Task: estimate the r²SCAN result for CaAg₄O₃ [P-1].
Answer: energy of formation -0.9 eV/atom

Q: What does r²SCAN give for MnAlGe2 [Cmcm]?
A: The net moment is 0.0 μB/atom.

Q: What does r2SCAN+rVV10 give for Si₂Se₃ [P-1]?
A: The calculated least direct gap is 2.70 eV.

Q: What does r²SCAN give for Li₃O [R-3]?
A: The energy of formation is -1.4 eV/atom.